Crystal; Symmetry; Functional; Result
YNi3Ga2; P-62m, hexagonal; DFT (r2SCAN); "4d-projected electron count per Y site in the occupied bands 2.1; normalized first moment of the occupied Y 4d projected density of states about EF -2.94 eV; 3d-projected electron count per Ni site in the occupied bands 8.9; normalized first moment of the occupied Ni 3d projected density of states about EF -2.00 eV; 4s-projected electron count per Ga site in the occupied bands 1.2; normalized first moment of the occupied Ga 4s projected density of states about EF -7.16 eV"
Y5Cu2Au3Al15; I4mm, tetragonal; DFT (r2SCAN); "3p-projected electron count per Al site in the occupied bands 2.3; normalized first moment of the occupied Al 3p projected density of states about EF -3.42 eV"